First-principles data

formula & space group & theory & result \\
\hline
NbVWMo & F-43m, cubic & r²SCAN & orbital-resolved DOS at E_F for Nb 4d (eV⁻¹ per Nb atom) 0.60; orbital-resolved DOS at E_F for V 3d (eV⁻¹ per V atom) 1.12; orbital-resolved DOS at E_F for W 5d (eV⁻¹ per W atom) 0.40; orbital-resolved DOS at E_F for Mo 4d (eV⁻¹ per Mo atom) 0.42 \\
MoIr5 & Cmmm, orthorhombic & r²SCAN & orbital-resolved DOS at E_F for Mo 4d (eV⁻¹ per Mo atom) 0.72; orbital-resolved DOS at E_F for Ir 5d (eV⁻¹ per Ir atom) 0.59 \\
CaPdAsO6 & P312, trigonal & r²SCAN & orbital-resolved DOS at E_F for Ca 3d (eV⁻¹ per Ca atom) 0.033; orbital-resolved DOS at E_F for Pd 4d (eV⁻¹ per Pd atom) 0.94; orbital-resolved DOS at E_F for As 4s (eV⁻¹ per As atom) 0.006; orbital-resolved DOS at E_F for As 4p (eV⁻¹ per As atom) 0.018; orbital-resolved DOS at E_F for O 2p (eV⁻¹ per O atom) 0.57 \\
Sc6RhCu2 & Immm & r²SCAN & orbital-resolved DOS at E_F for Sc 3d (eV⁻¹ per Sc atom) 0.82; orbital-resolved DOS at E_F for Rh 4d (eV⁻¹ per Rh atom) 0.13; orbital-resolved DOS at E_F for Cu 3d (eV⁻¹ per Cu atom) 0.089 \\
Zr4C3 & C2/m, monoclinic & r²SCAN & orbital-resolved DOS at E_F for Zr 4d (eV⁻¹ per Zr atom) 0.42; orbital-resolved DOS at E_F for C 2p (eV⁻¹ per C atom) 0.12 \\
Rh2Cd5 & Pbam, orthorhombic & r²SCAN & orbital-resolved DOS at E_F for Rh 4d (eV⁻¹ per Rh atom) 0.61; orbital-resolved DOS at E_F for Cd 4d (eV⁻¹ per Cd atom) 0.007 \\
Mg2Pd3Sn3 & P63/mcm, hexagonal & r²SCAN & orbital-resolved DOS at E_F for Pd 4d (eV⁻¹ per Pd atom) 0.18; orbital-resolved DOS at E_F for Sn 5s (eV⁻¹ per Sn atom) 0.14; orbital-resolved DOS at E_F for Sn 5p (eV⁻¹ per Sn atom) 0.44 \\
TlCu3Te3 & R-3, rhombohedral & r2SCAN+rVV10 & orbital-resolved DOS at E_F for Tl 6s (eV⁻¹ per Tl atom) 0.12; orbital-resolved DOS at E_F for Tl 6p (eV⁻¹ per Tl atom) 0.13; orbital-resolved DOS at E_F for Cu 3d (eV⁻¹ per Cu atom) 0.39; orbital-resolved DOS at E_F for Te 5s (eV⁻¹ per Te atom) 0.010; orbital-resolved DOS at E_F for Te 5p (eV⁻¹ per Te atom) 0.94 \\
La2Pd4AuAl3 & P-4m2, tetragonal & r²SCAN & orbital-resolved DOS at E_F for La 5d (eV⁻¹ per La atom) 0.75; orbital-resolved DOS at E_F for La 4f (eV⁻¹ per La atom) 0.093; orbital-resolved DOS at E_F for Pd 4d (eV⁻¹ per Pd atom) 0.23; orbital-resolved DOS at E_F for Au 5d (eV⁻¹ per Au atom) 0.083; orbital-resolved DOS at E_F for Al 3p (eV⁻¹ per Al atom) 0.61 \\
Mg5InSn3 & P63/mcm, hexagonal & r²SCAN & orbital-resolved DOS at E_F for In 5s (eV⁻¹ per In atom) 0.13; orbital-resolved DOS at E_F for In 5p (eV⁻¹ per In atom) 0.32; orbital-resolved DOS at E_F for Sn 5s (eV⁻¹ per Sn atom) 0.039; orbital-resolved DOS at E_F for Sn 5p (eV⁻¹ per Sn atom) 0.59 \\
Li3Pb2NpSe6 & C2/m, monoclinic & r2SCAN+rVV10 & orbital-resolved DOS at E_F for Pb 6s (eV⁻¹ per Pb atom) 0.27; orbital-resolved DOS at E_F for Pb 6p (eV⁻¹ per Pb atom) 0.040; orbital-resolved DOS at E_F for Np 6d (eV⁻¹ per Np atom) 0.13; orbital-resolved DOS at E_F for Np 5f (eV⁻¹ per Np atom) 0.48; orbital-resolved DOS at E_F for Se 4p (eV⁻¹ per Se atom) 0.39 \\
CaCo4As12 & Im-3, cubic & r²SCAN & orbital-resolved DOS at E_F for Ca 3d (eV⁻¹ per Ca atom) 0.17; orbital-resolved DOS at E_F for Co 3d (eV⁻¹ per Co atom) 0.55; orbital-resolved DOS at E_F for As 4s (eV⁻¹ per As atom) 0.067; orbital-resolved DOS at E_F for As 4p (eV⁻¹ per As atom) 0.19 \\
Cu5Au2Zn4 & C2/m, monoclinic & r²SCAN & orbital-resolved DOS at E_F for Cu 3d (eV⁻¹ per Cu atom) 0.089; orbital-resolved DOS at E_F for Au 5d (eV⁻¹ per Au atom) 0.066; orbital-resolved DOS at E_F for Zn 3d (eV⁻¹ per Zn atom) 0.007 \\
Pt5Zn4In & P4/mmm, tetragonal & r²SCAN & orbital-resolved DOS at E_F for Pt 5d (eV⁻¹ per Pt atom) 0.17; orbital-resolved DOS at E_F for Zn 3d (eV⁻¹ per Zn atom) 0.008; orbital-resolved DOS at E_F for In 5s (eV⁻¹ per In atom) 0.036; orbital-resolved DOS at E_F for In 5p (eV⁻¹ per In atom) 0.24 \\
Pd3Pt3Cu2 & Pmmm, orthorhombic & r²SCAN & orbital-resolved DOS at E_F for Pd 4d (eV⁻¹ per Pd atom) 0.96; orbital-resolved DOS at E_F for Pt 5d (eV⁻¹ per Pt atom) 1.04; orbital-resolved DOS at E_F for Cu 3d (eV⁻¹ per Cu atom) 0.18 \\
SrCa8Ag6 & R-3, rhombohedral & r²SCAN & orbital-resolved DOS at E_F for Sr 4d (eV⁻¹ per Sr atom) 1.25; orbital-resolved DOS at E_F for Ca 3d (eV⁻¹ per Ca atom) 0.84; orbital-resolved DOS at E_F for Ag 4d (eV⁻¹ per Ag atom) 0.025 \\